Calculated properties

compound & case & method & remark & result \\
\hline
free-standing (101) slab of tetragonal (P42/nmc) HfO$_{2}$ with 5 cation layers & indexed with a = 3.6 Å, b = 3.6 Å, c = 5.2 Å, coverage of 4 HF per 45 Å² on each surface & r²SCAN+rVV10 & not checked against measurements; it may have no barrier to the lower form; sensitive to the arrangement of H; only metastable; the k-mesh can miss a band edge & depth of the bulk conduction band minimum below the higher of the two surface vacuum levels 1.49 eV; electron affinity E$_{vac}$ − E$_{C}$ (bulk E$_{C}$, lower of the two faces' vacuum levels) 1.43 eV \\
slab model of the orthorhombic Pca21 ZrO$_{2}$ (001) surface (free-standing, 6 cation layers) & polar axis ∥ c, 1×2 cell (53 Å²), OH⁻ adsorption on the (+) face and H⁺ adsorption on the (−) face, 2 each per cell & HSE06 on r²SCAN+rVV10 geometries & not checked against measurements; sensitive to the arrangement of H; the k-mesh can miss a band edge & χ (bulk CBM, P⁺ surface) 1.98 eV; electron affinity from the bulk CBM at the negative polar surface 0.98 eV \\